At the LDA level, BPO4 (I222) (-1.5% uniaxial strain parallel to [100]) shows a me* of 0.66 mₑ.
According to r²SCAN, ReO3-type AlF3 (under biaxial strain of +2% in the (001) plane, other dimensions fixed) has a me* of 0.55 mₑ.
At the GGA-PBEsol level, YGaAl4N6 (Cm) ((100) biaxial strain, ε = +1.5%) shows a me* of 0.26 mₑ.
According to mBJ, ordered In0.5GaAl0.5O3 (R3) has a me* of 0.33 mₑ.
According to r²SCAN, Sr3SeTe2 (P-6m2) has a me* of 0.52 mₑ.
According to PBEsol+D3, ordered SnS1.5Se0.5 (P3m1) ((0001) biaxial strain, ε = -1.2%) has a me* of 0.32 mₑ.
At the GGA-PBEsol level, NiO (R-3m) ((11-20) biaxial strain, ε = +3%) (remark: doubtful) shows a me* of 0.95 mₑ.
According to GGA-PBEsol, α-cristobalite SiO2 (P41212) (+2% uniaxial strain along [110], other dimensions held) has a me* of 0.55 mₑ. In the lab, SiO2 (amorphous) shows an electron mass of 0.5 m_e (film, tunnelling effective mass, thermally grown thin oxide, Fowler-Nordheim tunnelling).
According to GGA-PBEsol, CsCu2I3 (Cmcm) has a me* of 0.25 mₑ.
According to LDA, GeSiN2O (Cm) (-1.5% [100] uniaxial strain, lateral dimensions fixed) has a me* of 0.60 mₑ.
At the r²SCAN level, Al3As2Sb (P3m1) ((10-10) biaxial strain, ε = +1.5%) (remark: doubtful) shows a me* of 0.35 mₑ.
According to PW91, Ge2N2O (Cmc21) (+1.5% biaxial strain in the (001) plane) has a me* of 0.31 mₑ.